Computed values

Crystal; Space group; Theory; Calculated smallest direct gap [eV]
Tl2CdGeO4; No. 82; rMGGAC; 2.276